Task: estimate the r²SCAN result for tetragonal V2MoAl (space group P4/mmm, no. 123).
Answer: L* (CIELAB colour) 81, color coordinate a* -2, CIELAB yellow-blue coordinate b* -1 and CIELAB chroma 2

Q: What does r²SCAN give for Hf2ZrIr2In3 (space group Amm2)?
A: The L* (CIELAB colour) is 80, the color coordinate a* is -3, the CIELAB yellow-blue coordinate b* is 4 and the CIELAB chroma is 5.

Task: estimate the r²SCAN result for tetragonal Ba2PdPt3Ge4 (space group P-4m2, no. 115).
Answer: L* (CIELAB colour) 79, color coordinate a* 5, CIELAB yellow-blue coordinate b* 12 and CIELAB chroma 13

Task: estimate the r²SCAN result for orthorhombic Mg3IrAg (space group Cmcm, no. 63).
Answer: L* (CIELAB colour) 80, color coordinate a* 4, CIELAB yellow-blue coordinate b* 7 and CIELAB chroma 8

Task: estimate the r2SCAN+rVV10 result for monoclinic Ba2PtP2 (space group C2/m, no. 12).
Answer: L* (CIELAB colour) 64, color coordinate a* 1, CIELAB yellow-blue coordinate b* -1 and CIELAB chroma 1

Task: estimate the r²SCAN result for monoclinic Y3Ag2Zn4 (space group C2/m, no. 12).
Answer: L* (CIELAB colour) 84, color coordinate a* -2, CIELAB yellow-blue coordinate b* 23 and CIELAB chroma 23

Task: estimate the r²SCAN result for Zr5ZnSb3 (space group P63/mcm).
Answer: L* (CIELAB colour) 76, color coordinate a* 1, CIELAB yellow-blue coordinate b* 8 and CIELAB chroma 8

Task: estimate the r²SCAN result for La5Al (space group Cmmm).
Answer: L* (CIELAB colour) 88, color coordinate a* -1, CIELAB yellow-blue coordinate b* 2 and CIELAB chroma 2

Q: What does r²SCAN give for trigonal CuSbF6 (space group P-31c, no. 163)?
A: The L* (CIELAB colour) is 62, the color coordinate a* is 25, the CIELAB yellow-blue coordinate b* is 97 and the CIELAB chroma is 100.

Task: estimate the r²SCAN result for Nb2CrMn (space group P4/mmm).
Answer: L* (CIELAB colour) 82, color coordinate a* -2, CIELAB yellow-blue coordinate b* 0.00 and CIELAB chroma 2

Q: What does r²SCAN give for BaTiRhP2 (space group I-4m2)?
A: The L* (CIELAB colour) is 70, the color coordinate a* is -10, the CIELAB yellow-blue coordinate b* is 2 and the CIELAB chroma is 10.

Q: What does r²SCAN give for tetragonal Ti2PdZn (space group I4/mmm, no. 139)?
A: The L* (CIELAB colour) is 76, the color coordinate a* is -1, the CIELAB yellow-blue coordinate b* is 2 and the CIELAB chroma is 2.

Task: estimate the r²SCAN result for tetragonal LaRuIn5 (space group P4/mmm, no. 123).
Answer: L* (CIELAB colour) 80, color coordinate a* -1, CIELAB yellow-blue coordinate b* -2 and CIELAB chroma 2

Q: What does r²SCAN give for tetragonal Y2RhGa8 (space group P4/mmm, no. 123)?
A: The L* (CIELAB colour) is 83, the color coordinate a* is 0.00, the CIELAB yellow-blue coordinate b* is -1 and the CIELAB chroma is 1.

Task: estimate the r²SCAN result for monoclinic ScHfAu (space group C2/m, no. 12).
Answer: L* (CIELAB colour) 77, color coordinate a* 1, CIELAB yellow-blue coordinate b* 2 and CIELAB chroma 3

Task: estimate the r²SCAN result for hexagonal GdZnAl (space group P63/mmc, no. 194).
Answer: L* (CIELAB colour) 75, color coordinate a* -1, CIELAB yellow-blue coordinate b* 6 and CIELAB chroma 6

Q: What does r²SCAN give for monoclinic ordered Cu2Ga0.5Al0.5 (space group C2/m, no. 12)?
A: The L* (CIELAB colour) is 84, the color coordinate a* is 0.00, the CIELAB yellow-blue coordinate b* is 4 and the CIELAB chroma is 4.

Q: What does r²SCAN give for MnFe2 (space group I4/mmm)?
A: The L* (CIELAB colour) is 84, the color coordinate a* is 0.00, the CIELAB yellow-blue coordinate b* is 5 and the CIELAB chroma is 5.

Task: estimate the r²SCAN result for monoclinic Y3Ni4In2 (space group C2/m, no. 12).
Answer: L* (CIELAB colour) 79, color coordinate a* -1, CIELAB yellow-blue coordinate b* 3 and CIELAB chroma 3

Task: estimate the r²SCAN result for orthorhombic Ca5PtAu2 (space group Pbam, no. 55).
Answer: L* (CIELAB colour) 85, color coordinate a* 0.00, CIELAB yellow-blue coordinate b* 5 and CIELAB chroma 5

Task: estimate the r²SCAN result for tetragonal ZrPd6Zn (space group P4/mmm, no. 123).
Answer: L* (CIELAB colour) 82, color coordinate a* -2, CIELAB yellow-blue coordinate b* -4 and CIELAB chroma 4

Task: estimate the r2SCAN+rVV10 result for Ba2GaSbAs (space group P21/m).
Answer: L* (CIELAB colour) 62, color coordinate a* 1, CIELAB yellow-blue coordinate b* -7 and CIELAB chroma 7

Q: What does r²SCAN give for Ba2AuGa5 (space group Cmcm)?
A: The L* (CIELAB colour) is 78, the color coordinate a* is 0.00, the CIELAB yellow-blue coordinate b* is 0.00 and the CIELAB chroma is 1.

Q: What does r²SCAN give for hexagonal BaSr2Al5 (space group P63/mmc, no. 194)?
A: The L* (CIELAB colour) is 78, the color coordinate a* is 0.00, the CIELAB yellow-blue coordinate b* is 3 and the CIELAB chroma is 3.